Calculated properties

Formula; System; Functional; Remark; Result
dissociation of adsorbed CH3N(CH3)CH2CH2NCH3 into CH3N(CH3)CH2CH2NCH2* and H* on Al-terminated Ni2Al3(10-11); -; harmonic transition-state theory on optB88-vdW//rev-vdW-DF2; "the same calculation in rev-vdW-DF2 missed its lab check on barriers; the barrier may be too low, as DFT didn't follow the whole path"; "log10(k1/s⁻¹), forward step, T = 200 °C 3.3; log10(k1/s⁻¹), forward step, T = 300 °C 5.0; log10(k1/s⁻¹), forward step, T = 400 °C 6.2; log10 of the backward rate constant in site⁻¹ s⁻¹ at 300 °C and unit coverages 1.7"
the reaction Al(CH3)3Cl* + TiCl3* → Al(CH3)2Cl* + Ti(CH3)Cl3* on Al-terminated Al3Ti(110); -; harmonic transition-state theory on rev-vdW-DF2; "this method missed its lab check on barriers; the path's real top is probably higher; only an estimate, as no saddle converged"; "common logarithm of the rate constant of the forward reaction in s⁻¹ per site, at 200 °C and unit coverages 12.6; common logarithm of the rate constant of the forward reaction in s⁻¹ per site, at 300 °C and unit coverages 12.6; common logarithm of the rate constant of the forward reaction in s⁻¹ per site, at 400 °C and unit coverages 12.5"
reaction ZrCp2Cl2* + Al(CH3)3* → ZrCp2Cl* + Al(CH3)3Cl* on Al-terminated D023-ZrAl3(110); -; harmonic transition-state theory on RPBE//rev-vdW-DF2; "the path may rise further; only an estimate, as no saddle converged"; "common logarithm of the rate constant of the forward reaction in s⁻¹ per site, at 200 °C and unit coverages 5.1; common logarithm of the rate constant of the forward reaction in s⁻¹ per site, at 300 °C and unit coverages 6.6; common logarithm of the rate constant of the forward reaction in s⁻¹ per site, at 400 °C and unit coverages 7.7; log10 of the backward rate constant in site⁻¹ s⁻¹ at 300 °C and unit coverages 6.5"
dissociation of adsorbed Ni(CH2CHCH2)2 into adsorbed Ni(CH2CHCH2)(CH2CHCH) and H on C2H5-precovered Al/Ni-terminated NiAl(110) (5.3 C2H5/nm²); simulation cell of 0.94 nm² in the surface plane; harmonic transition-state theory on RPBE//rev-vdW-DF2; "the layer has a lower arrangement that the search missed; the layer rearranges into a higher form than its reference, and a lower one may exist; may be too fast, as any rise to the separated fragments isn't counted; the reactant is unbound in this method, so this means little"; "log10(k1/s⁻¹), forward step, T = 200 °C -24.8; log10(k1/s⁻¹), forward step, T = 300 °C -18.5; log10(k1/s⁻¹), forward step, T = 400 °C -14.0"
reaction TaCp(CO)2* → Ta(CO)2* + (Cp)* on N-terminated ε-TaN(10-11); -; harmonic transition-state theory on r2SCAN+rVV10//rev-vdW-DF2; "the same calculation in rev-vdW-DF2 missed its lab check on barriers; a pose with a barely broken bond is lower; a much lower path may exist"; "log10(k1/s⁻¹), forward step, T = 200 °C 1.5; log10(k1/s⁻¹), forward step, T = 300 °C 3.6; log10(k1/s⁻¹), forward step, T = 400 °C 5.0"
reaction Al(CH3)3* → Al(CH3)2* + CH3* on Al-terminated RuAl(100) precovered with 1.9 dmbd per nm²; 1.61 nm² cell, dmbd: 2,3-dimethylbutadiene; harmonic transition-state theory on RPBE//rev-vdW-DF2; -; "log10(k1/s⁻¹), forward step, T = 200 °C 2.1; log10(k1/s⁻¹), forward step, T = 300 °C 4.1; log10(k1/s⁻¹), forward step, T = 400 °C 5.5; log10 of the reactive sticking probability at 300 °C, assuming no blocking by the layer -16.3"
MoOF4(ads) → MoOF3(ads) + F(ads) on Mo(110) at a Zn precoverage of 14.3 nm⁻²; simulation cell of 1.12 nm² in the surface plane; harmonic transition-state theory on r2SCAN+rVV10//rev-vdW-DF2; "the same calculation in rev-vdW-DF2 missed its lab check on clean surfaces' barriers; DFT didn't follow the whole path; may be too fast, as any rise to the separated fragments isn't counted"; "log10(k1/s⁻¹), forward step, T = 200 °C 3.5; log10(k1/s⁻¹), forward step, T = 300 °C 5.2; log10(k1/s⁻¹), forward step, T = 400 °C 6.3; log10 of the reaction probability per incident gas molecule at 300 °C 0.0"
reaction Ti(CH3CH(CH3)O)* → Ti(CH3C(CH3)O)* + H* on Si/Ti-terminated C54-TiSi2(131) (axes a < b < c); -; harmonic transition-state theory on optB88-vdW//rev-vdW-DF2; the same calculation in rev-vdW-DF2 missed its lab check on barriers; "log10(k1/s⁻¹), forward step, T = 200 °C 3.7; log10(k1/s⁻¹), forward step, T = 300 °C 5.3; log10(k1/s⁻¹), forward step, T = 400 °C 6.4; log10 of the backward rate constant in site⁻¹ s⁻¹ at 300 °C and unit coverages 7.4"
reaction AlH(iPr-amd)* → Al(iPr-amd)* + H* on Al/Cu-terminated θ-CuAl2(101); iPr-amd: N,N'-diisopropylacetamidinate; harmonic transition-state theory on optB88-vdW//rev-vdW-DF2; the same calculation in rev-vdW-DF2 missed its lab check on barriers; "log10(k1/s⁻¹), forward step, T = 200 °C 9.2; log10(k1/s⁻¹), forward step, T = 300 °C 9.9; log10(k1/s⁻¹), forward step, T = 400 °C 10.4; log10 of the backward rate constant in site⁻¹ s⁻¹ at 300 °C and unit coverages 10.4"
step cyclo[C(CH3)(O)CHCHCHCH]* → (C5H4CH3)* + O* on Pt(111); -; harmonic transition-state theory on r2SCAN+rVV10//rev-vdW-DF2; the same calculation in rev-vdW-DF2 missed its lab check on barriers; "log10(k1/s⁻¹), forward step, T = 200 °C 3.8; log10(k1/s⁻¹), forward step, T = 300 °C 5.5; log10(k1/s⁻¹), forward step, T = 400 °C 6.6; log10 of the backward rate constant in site⁻¹ s⁻¹ at 300 °C and unit coverages 2.1"
H transfer from adsorbed SiH3N(CH3)2 to the Mo/Si-terminated tetragonal MoSi2(110) surface to give SiH2N(CH3)2* and H*; -; harmonic transition-state theory on RPBE//rev-vdW-DF2; -; "log10(k1/s⁻¹), forward step, T = 200 °C 9.3; log10(k1/s⁻¹), forward step, T = 300 °C 9.7; log10(k1/s⁻¹), forward step, T = 400 °C 10.1; log10 of the backward rate constant in site⁻¹ s⁻¹ at 300 °C and unit coverages 9.0; log10 of the reaction probability per incident gas molecule at 300 °C -4.0"
the reaction cyclo[CH(CH3)CH2N(CH3)2SiO]* → SiN(CH2CH(CH3)(O))(CH3)2* on Ni(111); -; harmonic transition-state theory on rev-vdW-DF2; this method missed its lab check on barriers; "log10(k1/s⁻¹), forward step, T = 200 °C -1.7; log10(k1/s⁻¹), forward step, T = 300 °C 0.7; log10(k1/s⁻¹), forward step, T = 400 °C 2.4; log10 of the reverse rate coefficient in s⁻¹ at 300 °C 10.2"